Calculated properties

When Ag5Pd5Sn2 (space group Pmma) (superlattice period 2 + 2) is calculated with r2SCAN meta-GGA, the mass per unit volume is 10.71 g cm⁻³, the mean nearest-neighbour distance is 2.782 Å, the lattice constant a is 11.80 Å, the lattice parameter b is 4.144 Å, the lattice constant c is 8.300 Å and the average distance between Pd and its 12 nearest neighbours is 2.859 Å.

We ran r2SCAN meta-GGA on MgPd3Cu2 (space group P-3m1) and found that its mean atomic volume is 13.9 Å³ per atom.